First-principles data

1. Si(100)-(2×1), with one H on each dimer atom, etch step H2O2(g) → OH (on the site's neighbour Si) + OH (on the site's own Si), with the surface's Si-Si parted (the first reaction of H2O2 near the Si-O back bond of (*O)2(*SiH)SiH; O inserted in two of its back bonds), 1.18 nm² cell: r2SCAN+rVV10 scissile O–O bond length in the transition-state geometry 1.75 Å, lower limit for the imaginary reaction-coordinate frequency of the activated complex 278 cm^-1
2. (2×1) Si₀.₅Ge₀.₅(100) with one hydrogen atom chemisorbed on each atom of the surface dimers, etch step H2O2(g) → H2O (near the surface, with no covalent bond to it) + O (on the site's neighbour Si and a further Ge), with the surface's Si-Ge parted (the first reaction of H2O2 near the Si-Si back bond of (*Ge)(*GeH)(*Si)SiH), at a site with one Si that starts bonded to Si at 2.36, Si at 2.36, Si at 2.39 and Ge at 2.41 Å, 1.22 nm² cell: r2SCAN+rVV10 (remark: one random arrangement of the alloy) scissile O–O bond length in the transition-state geometry 1.71 Å, lower limit for the imaginary reaction-coordinate frequency of the activated complex 362 cm^-1